formula; case; functional; remark; result
V_O with NH added, near the amorphous La2O3/amorphous SiO2 interface; distance from interface 1 into the amorphous La2O3: 0.5 Å; TASK; "one site in one model; a metastable level in HSE06; the passivant doesn't stay bonded at the defect; an unsure charge correction; its depth differs with its charge; the same calculation in HSE06 missed its lab check"; E(+3/+2) − EV, with EV of amorphous La2O3 1.25 eV
oxygen vacancy near the a-La2O3/a-HfO2 interface; 5.4 Å from interface 1 in a-HfO2, coordinated by 3 Hf; HSE06 hybrid DFT; "one site in one model; a metastable level; not converged with the cell's size; this method missed its lab check"; "E(+1/0) − EV, with EV of amorphous La2O3 3.57 eV; depth of the (+1/0) defect level below the conduction band edge of amorphous La2O3 1.15 eV; E(+1/0) − EV, with EV of amorphous HfO2 4.25 eV; depth of the (+1/0) defect level below the conduction band edge of amorphous HfO2 1.31 eV"